Simulation summary

amorphous oxide with a metal composition of In:Ga:Zn = 1:1:4, O atom (bonded to 1 Ga and 2 Zn at 1.85 to 1.90 Å), pristine structure from quench run 3
functional: r2SCAN with semicore states
remark: such values missed their lab check; a learned potential made the glass
quadrupole coupling C_Q of ¹⁷O: 3.90 MHz

the reaction Si2H6* → SiH3SiH2* + H* on Si-terminated NiSi2(111)
functional: harmonic transition-state theory on rev-vdW-DF2
remark: this method missed its lab check on barriers
log10 of the forward rate constant in s⁻¹ (200 °C): 7.0
log10 of the forward rate constant in s⁻¹ (300 °C): 7.9
log10 of the forward rate constant in s⁻¹ (400 °C): 8.5
log10 of the backward rate constant in s⁻¹ (300 °C, per site at unit coverages): 1.8
log10 of the reaction probability per collision from the gas (300 °C): -4.4

amorphous SiO2 with 4.1 Si-CH3 groups/nm², Cl atom (in ClF, which has no bond to the surface; bonded to F) of reacted ClF3 (split into ClF (with no bond to the surface), CH3F (with CH3 from the slab, with no bond to the surface) and F (on Si)), θ = 0.69 nm⁻²
functional: r2SCAN on r2SCAN+rVV10 geometries
remark: one small patch, and a learned potential made the glass; other products may be lower; less sure, as electrons probably drifted into a level that the hole pulls down; a charge-transfer final state, so the main line may lie higher
Bader charge of Cl (with the core hole, counting its charge): 0.63 e
adsorbate's gain of Bader electrons with the core hole (which overstates the charge transfer): 0.57

GaCl3 on (1×1)-H/Ru(0001), H at fcc sites, molecular adsorption, coverage 0.99 nm⁻²
functional: vdW-DF2
remark: not checked against measurements; counts from the monomer, though the vapour can be largely dimers
adsorption energy (negative if bound): -0.44 eV

neutral Cd atom interacting with a neutral Pt atom in vacuum, lowest state identified, atoms colliding head-on, vs. initial relative kinetic energy
functional: scalar-relativistic PBE0
remark: not checked against measurements; lacks spin-orbit coupling, which matters here
distance of closest approach (at 1 eV): 2.042 Å
distance of closest approach (at 3 eV): 1.933 Å
distance of closest approach (at 10 eV): 1.744 Å
distance of closest approach (at 30 eV): 1.521 Å
distance of closest approach (at 100 eV): 1.247 Å

wet-etch step in which aqueous F⁻ breaks the Ge-H bond of the germanium model cluster GeH(GeH3)2-H, 1 further explicit water, etchant at 1 mol/L, direct path with no adduct
functional: LC-ωPBE-D3(BJ)/SMD//B3LYP-D4
remark: this method missed its lab check; with so few waters the separated reactants lie too high, so the etchant seems too reactive; ωB97M-V's barriers for Ge and SiGe are far above those from measured etch rates
Gibbs energy barrier at 25 °C (largest rise from the reactants or any minimum reached first): 159.0 kJ/mol
log10 of the Eyring rate per bond in s⁻¹ (25 °C, 1 mol/L of etchant): -15.1

wurtzite GaN with Nd on 16.7% of the cation sites, stress-free, one quasi-random Ga40Nd8N48 cell
functional: DFT-LDA
remark: not checked against measurements
lattice constant a: 3.275 Å
lattice constant c: 5.256 Å

gaseous Ga(CF3)3, name: tris(trifluoromethyl)gallium
functional: binary-encounter-Bethe (BEB) theory on Hartree-Fock orbitals with an ωB97M-V threshold
remark: not checked against measurements
total electron-impact ionization cross section at 100 eV: 14.4 Å²
total electron-impact ionization cross section at 200 eV: 13.8 Å²
total electron-impact ionization cross section at 500 eV: 9.49 Å²
total electron-impact ionization cross section at 1000 eV: 6.17 Å²

low-density amorphous structure of InGaZnO4 at 5.53 grams per cubic centimetre, O atom (bonded to 1 In, 1 Ga and 1 Zn; 3.89 Å from the defect) at interstitial H (charge -1; as a hydroxyl; nearest metals Zn at 2.4 Å, Zn at 2.5 Å, Zn at 2.6 Å, In at 3.3 Å and Ga at 3.4 Å)
functional: r2SCAN meta-GGA
remark: not checked against measurements; a learned potential made the glass; it may ionize in a larger cell; metals trap two of the electrons, and in HSE06 such forms are almost never as stable as charge +1; includes a lasting rearrangement of the glass; without the cell's charged background, about 0.2 eV higher per unit of positive charge; with the core hole its sign may differ
initial-state O 1s binding-energy shift (relative to its element's mean in the defect-free film): -0.08 eV
initial-state O 1s binding-energy shift (relative to the same atom without the defect): -0.04 eV

clean Si(100)-p(2×2) asymmetric-dimer surface after addition of 13.5 F/nm², one impact of a neutral 25 eV Ar atom, 0° off-normal, 0 K slab, initial line of flight 0.72 Å from F (1.0 Å above z = 0) and 1.81 Å from Si (0.2 Å below), depth z positive into the slab from the outermost host atom
functional: r2SCAN molecular dynamics
remark: one trajectory, not a mean
depth of the projectile (at 41 fs): -1.20 Å
depth of the projectile (at 55.1 fs): -0.95 Å
depth of the projectile (at 105 fs): -1.04 Å
depth of the projectile (at 158.2 fs): -1.51 Å
depth of the projectile (at 185.2 fs): -1.92 Å
depth of the projectile (at 238.8 fs): -2.87 Å

cleavage of iodine from surface-bound SiH3I, with SiH3 and I both staying adsorbed, on CoSi2(111) terminated by silicon
functional: optB88-vdW//rev-vdW-DF2
remark: the same calculation in rev-vdW-DF2 missed its lab check
activation barrier from the adsorbed reactant: 0.58 eV
energy of the transition state relative to the gas-phase reactant: 0.12 eV

Pbcn HfO2 (111) slab in vacuum (3 cation layers), indexed with a = 4.9 Å, b = 5.7 Å, c = 5.2 Å, no adsorbates
functional: r2SCAN+rVV10
remark: not checked against measurements; it may have no barrier to the lower form; only metastable
mean bond length of O bound to 2 cations (at the surface): 1.97 Å
mean Bader charge of O bound to 2 cations (at the surface): -1.26 e
mean bond length of O bound to 3 cations (at the surface): 2.12 Å
mean Bader charge of O bound to 3 cations (at the surface): -1.35 e